DFT results

bare Ge(100), with buckled dimers (p(2×2)), surface Ge atom (bonded to 3 Ge, and to Cl of the adsorbate; 0.5 Å below the adsorbate-free surface's top heavy atom; one of 2 alike) beside the adsorbed product of the step MoO2Cl* → MoO2* + Cl* (earlier: MoO2Cl2 dissociates at its bond to Cl), coverage 0.78 per nm² by PBEsol ΔSCF on r²SCAN+rVV10 geometries (remark: its lab check passed, but had no case like this; a 3p hole stands in for the 3d one; the product may have lower forms) -> Ge 3d5/2 core ionization energy (relative to the vacuum level of the surface with no adsorbate, calibrated using one experimental peak) 34.29 eV, Ge 3d5/2 BE shift from the substrate signal 0.46 eV
amorphous indium zinc oxide with an atomic In:Zn ratio of 1:3, O atom (neighbours Zn at 1.93 Å (which has 4 O), Zn at 1.97 Å (4 O), In at 2.15 Å (5 O), In at 2.24 Å (6 O)), quenched sample no. 6, free of defects, convolved with a 1 eV broadening function, energies calibrated on the observed peak of ZnO by LAK with a full core hole on r²SCAN geometries (remark: not checked against measurements; a learned potential made the glass) -> X-ray absorption cross section at the single peak of the oxygen K edge 1.31 Mb
AlCl₃* → AlCl₂* + Cl* on Al/Co-terminated CoAl(110) with 6.6 Cl/nm² preadsorbed, A = 0.91 nm² by r²SCAN+rVV10//rev-vdW-DF2 (remark: the same calculation in rev-vdW-DF2 missed its lab check on clean surfaces' barriers; the saddle has no imaginary mode on a rigid slab; the energy of spin polarization is rev-vdW-DF2's; the layer rearranges into a higher form than its reference, and a lower one may exist; the slab's lower magnetic state isn't used) -> transition-state energy relative to that on the clean surface, both referenced to the gas phase 1.63 eV
cubic Y2O3 (Ia-3), Zr on Y's site, on the Y site with 6 O neighbours at a mean 2.28 Å, net spin 0 μB at charge +1 and 1 μB at charge 0, in a metastable form at charge +1 by r²SCAN (remark: the host also self-traps holes; such barriers missed their lab check, and real ones can be far lower) -> E_b,p (classical, CC diagram, q = 0 before capture) 2.08 eV
the gas-phase oxidative addition Ru(PF3)4 + CH4 → RuH(CH3)(PF3)4 by ωB97X-D3(BJ) -> Ru Hirshfeld charge (product) 0.01 e
ordered Ga₀.₈₇₅Al₀.₁₂₅As (F4̄3m, cubic), substitutional P on the Ga site (PGa), ordered alloy, Wyckoff position 4a, coordinated by 4 As at an average distance of 2.46 Å by r²SCAN -> N_unpaired (q = +2) 0.0, N_unpaired (q = +1) 1, N_unpaired (q = 0) 0.0, μ_P in the PAW sphere at defect charge state q = +1 0.10 Bohr magnetons
β-Si₃N₄(101̄0) with 4.5 NH₂/nm² and 4.5 NH/nm², band of the twist of NH2 bonded to Hf and Si (mixed with the wag of NH2 bonded to Hf and Si; one mode per cell) at the reacting site after the step N-H* + HfCl4 → N-HfCl3* + HCl, simulation cell of 1.3 nm² by r²SCAN+rVV10 (remark: such values missed their lab check in r2SCAN+rVV10; the product may have lower forms) -> harmonic normal-mode frequency 1096 cm-1, harmonic wavenumber ν̃ of the deuterated analogue (D instead of H) 839 cm-1
corundum (alumina), substitutional Tc on the Al site (TcAl), charge-state-specific ground-state geometry by HSE (remark: the supercell may bias an open shell's anisotropy; not checked against measurements) -> thermodynamic transition level ε(+1/0) relative to the valence band maximum at a hydrostatic volumetric strain of -1.5% 3.981 eV, thermodynamic transition level ε(+1/0) relative to the valence band maximum at a hydrostatic volumetric strain of +1.5% 3.952 eV, Fermi level above E_V at which the stable charge state changes between +1 and 0, with -2% biaxial strain in the (001) plane 3.926 eV, Fermi level above E_V at which the stable charge state changes between +1 and 0, with +2% biaxial strain in the (001) plane 3.774 eV, CTL (+1/0) from the valence band edge at -1% strain, [100] uniaxial loading, most favourable orientation 3.949 eV, CTL (+1/0) from the valence band edge at +1% strain, [100] uniaxial loading, most favourable orientation 3.925 eV
zinc-blende ZnSe (F4̄3m, cubic), substitutional Pt on the Zn site (PtZn) by HSE -> emission bandwidth at 300 K for hole capture by a center of charge -1 0.28 eV
amorphous indium gallium oxide with an atomic In:Ga ratio of 3:1, O atom (neighbours Ga at 1.86 Å (which has 4 O), In at 2.07 Å (6 O), In at 2.09 Å (6 O); 2.92 Å from the defect) at an O vacancy (charge +2; the missing O was bonded to 4 In; nearest metals In at 2.5 Å, In at 2.6 Å, In at 2.7 Å, In at 2.8 Å and Ga at 2.9 Å), 1 eV line broadening, absolute energy scale set by the measured peak of ZnO by r²SCAN with a full core hole (remark: not checked against measurements; a learned potential made the glass) -> O K-edge σ_abs at peak 1 of 2 0.97 Mb, σ_abs at O K-edge peak 2 of 2 0.75 Mb
WS₂ (tungsten disulfide), primary S recoil, 2H structure, 3-fold W coordination, 150 atoms per simulation cell, 0 K, r2SCAN+rVV10 lattice, initial velocity ≈3° from [101̄0] and 65° from one of the atom's outgoing bond vectors, along a line missing the W 3.7 Å ahead by 1.4 Å, single 24.8 eV recoil event by PBEsol on r²SCAN geometries (remark: not checked against measurements) -> E_stored (relaxed defect configuration) 6.12 eV
gas-phase ligand exchange Ir(Me-amd)(CO)2 + Si2H6 → IrH(CO)2 + CH3NC(CH3)N(CH3)SiH2SiH3, Me-amd: N,N'-dimethylacetamidinate by ωB97X-D3(BJ) -> d(Ir-N) for the reacting bond of reactant 1 2.08 angstrom, Mayer's bond order for the reacting iridium-nitrogen bond in the first-listed reactant 1.02, q(Ir) (Hirshfeld, reactant 1) 0.06 e, R_Si–H (reacting bond in reactant 2) 1.49 angstrom, MBO(Si–H) for the reacting bond in the second reactant 0.95, Hirshfeld partial charge on Si at the reaction site of the second reactant 0.2 e
ferroelectric lithium tantalate (R3c, rhombohedral), substitutional Nb on the Ta site (NbTa), growth conditions chosen to minimise the dopant's formation energy, chemical potentials of -7.72 eV (Nb) and -8.46 eV (Ta) referenced to the elements by r²SCAN with HSE06 band edges (remark: the defect may not keep this charge in a larger cell; not checked against measurements) -> E_form at the VBM (q = -2) 10.91 eV
non-crystalline In–Ga–Zn oxide with [In]:[Ga]:[Zn] = 1:1:4, O atom (bonded to 1 Ga and 3 Zn at 1.89 to 2.00 Å), pristine, quenched model 6 by LAK on r²SCAN geometries (remark: such values missed their lab check; a learned potential made the glass) -> NQCC C_Q for ¹⁷O -2.31 MHz
α-cristobalite SiO2(101) with 4.9 single silanols per nm², surface O atom (bonded to Si, and to Al of the adsorbate; 0.3 Å below the adsorbate-free surface's top heavy atom) beside the adsorbed product of the step O-AlEt2* + O3 → O-AlEt(OOOEt)* (earlier: AlEt3 monomer binds at O-H and loses Et as C2H6), coverage 0.61 per nm² by r²SCAN+rVV10 (remark: the product may have lower forms) -> O-Si bond distance 1.59 angstrom, r(O_surf–Al_ads) 1.73 angstrom
non-passivated (112̄0) surface of 4H-SiC, O atom (in C5H7O2; bonded to C, and to Si of the surface; one of 2 alike) of reacted acetylacetone (enol) (split into C5H7O2 (on C and Si) and H (on C)), θ = 0.93 nm⁻² by r²SCAN ΔSCF on r²SCAN+rVV10 geometries (remark: not checked against measurements; other products may be lower) -> O 1s core-electron binding energy (CEBE) shift referenced to O attached to C in an isolated Hacac molecule -0.45 eV, initial-state part of the O 1s shift (relative to O bonded to C in gaseous Hacac) 0.90 eV, O 1s CLS, final-state (screening) term, relative to O bonded to C in gaseous Hacac -1.35 eV
Ru segregant at the O-terminated Cu(111)/α-Al₂O₃(0001) coincidence interface, 0.72 nm² of interface per solute atom, surface cell ratio 13:4, relative rotation 13.9°, residual Al₂O₃ strain -4.2% / -4.2% by RPBE (remark: not checked against measurements; an idealized interface, with no sites tried inside the Al2O3; the host has moments that may be an artifact) -> energy change on moving the solute from a substitutional site in bulk Cu to the most stable segregation site -0.84 eV
one Zn atom on free-standing monolayer 1T-HfS2 with two S vacancies, one in each face and as close as they can be by RPBE on r²SCAN+rVV10 geometries (remark: not checked against measurements) -> ΔE‡ for passage through the sheet from the most stable site 1.30 eV
PtAl₂ (platinum dialuminide) (Fm3̄m, cubic), freestanding [110]-oriented nanowire, 0.46 nm in diameter,, 4 atoms per unit cell, composition Al₃Pt by PBEsol on rescaled r²SCAN geometries -> Fermi-level DOS per atom 0.849 states/(eV atom)
wurtzite AlN with Mg on 16.7% of the cation sites and Ge on 16.7% of the cation sites, stress-free, one quasi-random Al32Mg8Ge8N48 cell, uniform polarization reversal through the layered hexagonal structure by DFT-LDA (remark: not checked against measurements) -> ferroelectric switching energy barrier 216.8 meV per formula unit, E_reversed − E_initial (dopants fixed in place) -2.4 meV per formula unit, half the switched polarization along c 134.0 μC cm⁻²
CHNH₂* → NH₂* + CH* on Si-terminated Mo₅Si₃(110) by rev-vdW-DF2 -> C-N bond length in the transition state (breaking bond) 2.24 angstrom, ν_imag of the transition state (magnitude, slab frozen) 306 cm-1, net Bader charge on the adsorbate in the activated complex -1.18 e, ZPVE correction to the forward barrier height -0.14 eV
outward diffusion of N at the Si/Ti-terminated TiSi(210) surface, axes b < c < a, the most weakly bound atom of an adsorbed layer of 5.1 N atoms/nm² (5 per cell), with the others left on the surface, from its most stable site up to 2.15 Å deep to that on the surface by RPBE on rescaled rev-vdW-DF2 geometries (remark: not checked against measurements) -> effective barrier for the overall process, ZPE not included 0.81 eV
F⁻-induced rupture of the Si–Si bond in the model silicon cluster SiH(OH)₂-SiH₃ in water with NH₄⁺ present, 3 additional explicit water molecules, 1 M preassociated etchant, associative pathway by ωB97M-V/C-PCM//B3LYP-D4 (remark: this method missed its lab check) -> ΔG_RC relative to isolated reactants (T = 25 °C) 10.1 kJ mol⁻¹, G_rel of the 1st TS (forming Si–F bond, 25 °C, zero at separated reactants) 37.2 kJ mol⁻¹, G(first intermediate, adduct) − G(separated reactants) at 25 °C 20.6 kJ mol⁻¹, relative Gibbs energy of TS2 (Si-Si cleavage, 25 °C, separated reactants = 0) 41.5 kJ mol⁻¹, G(INT2) − G(separated reactants) at 25 °C (bond broken, new group on the center) 19.1 kJ mol⁻¹, product-complex free energy at 25 °C, referenced to the free reactants -95.7 kJ mol⁻¹
bixbyite indium oxide (Ia3̄, cubic), substitutional Os on the In site (OsIn), charge +2, spin 3/2, on the In site with 6 O at a mean 2.18 Å, about S6 symmetry, nucleus: Os with 6 O at 1.97 to 1.98 Å, part of the defect and with the most spin by r²SCAN on HSE06 geometries (remark: transition-metal guests' couplings missed their lab check; the orbital term is left out, and may be large; the isotropic part lacks core polarization; in a test radical the isotropic part was over 25% off the all-electron value) -> Os-189 anisotropic HFCC b (A∥ = a + 2b) 2.09 MHz
amorphous ZrO₂/amorphous Al₂O₃ heterostructure, O atom (bonded to 3 Zr at 2.06 to 2.29 Å; 3.2 Å from the defect's centre; 5.8 Å into the amorphous ZrO2 from the other interface) at an O vacancy (charge +1; spin moment 1 μB; 5.7 Å into the amorphous ZrO2 from the interface) in a stack by HSE06 ΔSCF (remark: atoms' shifts narrowly missed their lab check; one small model of the interface; the mean of any spin-split line) -> defect-induced shift in the O 1s binding energy of the same atom 0.10 eV
tetragonal-phase (P4mm) PbTiO₃(001) with RuO₂-terminated SrRuO₃(001) top and bottom contacts shorted together, 17 cation layers, PbO-terminated, cubic perovskite SrRuO₃ electrodes clamped to the film's in-plane lattice, abrupt interfaces, single-domain state, La-terminated top interface (all outermost film cations replaced), downward polarization, planes counted from the top interface (the one P points away from) by r²SCAN+rVV10 (remark: not checked against measurements) -> out-of-plane polar offset Δz(cation–anion) at cation plane 13 0.38 angstrom, out-of-plane polar offset Δz(cation–anion) at cation plane 14 0.29 angstrom, out-of-plane polar offset Δz(cation–anion) at cation plane 15 0.38 angstrom, out-of-plane polar offset Δz(cation–anion) at cation plane 16 0.28 angstrom, out-of-plane polar offset Δz(cation–anion) at cation plane 17 0.37 angstrom
hydrogen interstitial (H_i) in a-In-Hf-Zn-O with In:Hf:Zn = 3:1:2, 145-atom supercell, sample 4, E_F at the CBM, referenced to ½H₂ by HSE (remark: a learned potential made the glass; not checked against measurements) -> site-minimum formation energy, charge +1 -0.78 eV, E_form at the most stable site (q = -1, hydride only for q = -1) 0.24 eV
a single Re adatom on Si(111), with one F on each top Si atom by r²SCAN+rVV10 (remark: this method missed its lab check on metal adatoms; may depend on the cell and k-mesh; an idealized termination; one such structure, met by chance) -> adsorption energy from the free atom, once it has entered or rearranged the surface -4.799 eV
amorphous indium gallium oxide with an atomic In:Ga ratio of 1:1, O atom (neighbours Ga at 1.89 Å (which has 4 O), In at 2.09 Å (5 O), In at 2.22 Å (5 O), In at 2.30 Å (5 O); 2.52 Å from the defect) at an O vacancy holding one H (charge -1; as H on metal; the missing O was bonded to 1 In and 2 Ga; nearest metals Ga at 1.6 Å, Ga at 1.6 Å, In at 2.3 Å, In at 3.4 Å and Ga at 3.6 Å) by r²SCAN ΔSCF (remark: not checked against measurements; a learned potential made the glass; metals trap two of the electrons, and in HSE06 such forms are almost never as stable as charge +1; without the cell's charged background, about 0.2 eV higher per unit of positive charge) -> core-electron binding energy shift ΔCEBE of O 1s from the O mean in the defect-free film 0.20 eV
(001)-oriented polar orthorhombic ZrO₂ (space group Pca2_1) between short-circuited (110)-oriented molybdenum electrodes, 8 cation planes thick, bcc Mo strained to fit the film, abrupt single-domain model, polarization counted from cubic fluorite, with 1/2 F added for each outermost cation at its top interface, polarized toward the top interface, planes counted from the interface that the polarization points away from by r²SCAN+rVV10 (remark: not checked against measurements) -> Fermi-level density of states of cation layer 7 0.0053 per eV per cation, Fermi-level density of states of cation layer 8 0.11 per eV per cation
SiH3CH3 adsorbed on Si-terminated Mo3Si(110) precovered with 8.9 Cl per nm², 1.35 nm² cell by r²SCAN+rVV10//rev-vdW-DF2 (remark: the same calculation in rev-vdW-DF2 missed its lab check on clean surfaces; it binds differently on the clean surface) -> adsorption energy relative to that on the clean surface (positive = destabilized) 1.25 eV
non-crystalline In–Ga–Zn oxide with [In]:[Ga]:[Zn] = 2:3:1, Ga atom (bonded to 4 O; 3.59 Å from the defect) at interstitial H (charge -1; as H on metal; nearest metals Ga at 1.6 Å, In at 1.9 Å, Ga at 2.9 Å, In at 3.3 Å and Ga at 3.4 Å) by r²SCAN (remark: not checked against measurements; a learned potential made the glass; usually not the lowest form at this charge; includes a lasting rearrangement of the glass; without the cell's charged background, about 0.2 eV higher per unit of positive charge; with the core hole its sign may differ) -> initial-state Ga 1s core-level shift (CLS) from the mean Ga binding energy in the defect-free film 0.45 eV, defect-induced initial-state shift in the Ga 1s binding energy of the same atom 0.10 eV